ZrCo₄Au (F4̄3m)
functional: r2SCAN
free-carrier plasma energy without interband screening: 3.73 eV
plasmonic quality factor −ε_1/ε_2 at 633 nm: 0.09
solar absorptance α_s (opaque): 38 %
light transmittance τ_v of a 10 nm layer: 22 %
average interband ε₂ between 800 and 2500 nm: 50

LaZrPd4Al2 (P-6m2)
functional: r2SCAN
free-carrier plasma energy without interband screening: 4.17 eV
smallest principal Drude plasma energy ħω_p: 2.50 eV
lowest plasmon excitation energy: 12.77 eV
solar absorptance α_s (opaque): 43 %
light transmittance τ_v of a 10 nm layer: 36 %
hyperbolic spectral bandwidth Δ(ħω): 0.00 eV